Calculated properties

Q: What does TM give for the (010) facet of AsRuSb [P2_1/c] (film thickness 16.1 Å) (remark: doubtful: it includes the strain energy of another functional's geometry)?
A: The surface energy σ is 1.5 J/m².

Q: What does HSE06 hybrid DFT give for a zinc atom occupying a lithium lattice site (site 2 of 2) in Br6CsLi2Y [P1] (substituted fraction x = 1/6)?
A: The substitution energy is 3.2 eV.

Task: estimate the PET-OMat-S (machine-learned potential) result for the (001) facet of Br3CdIn [Pnma] (film thickness 15.1 Å).
Answer: surface energy σ 0.0 J/m²

Q: What does HSE06 hybrid DFT give for the (010) facet of BeCd2SeTe2 [Imm2] (film thickness 4.3 Å)?
A: The valence band maximum below the vacuum level is 5.4 eV.

Q: What does r2SCAN meta-GGA give for In substituting for Al in Ti3ZnAl [C2/c] (1 in 6)?
A: The DOS near E_F (about ±0.4 eV) is 0.871 states/eV per atom.

Task: estimate the DFT (PBEsol) result for Sn substituting for Fe in MnFe2Si [Fm-3m] (1 in 16).
Answer: a 5.589 Å, doped-site bond distance d_avg, averaged over the 8 nearest neighbours 2.561 Å and ΔV_atom/V_atom 3.730 %

Q: What does SevenNet-l3i5 (machine-learned potential) give for MnO4Ti [I-4m2]?
A: The atomic volume is 11 Å³ per atom.

Task: estimate the r2SCAN+rVV10 result for a silicon atom occupying a titanium lattice site in ilmenite-type NiO3Ti (substituted fraction x = 1/8) (remark: not the ground state).
Answer: substitution energy 2.0 eV